{"compound": "isolated Au adatom on Ta(110) under 3% biaxial compressive strain", "method": "r2SCAN+rVV10", "shortest adatom–Ta bond length at the global-minimum site [angstrom]": 2.67, "height above the topmost atom of the clean surface at the most stable adsorption site [angstrom]": 2.06, "Bader charge at the most stable site [e]": -0.71, "absolute value of the Hirshfeld-projected spin moment on the adatom, most stable site [Bohr magnetons]": 0.00}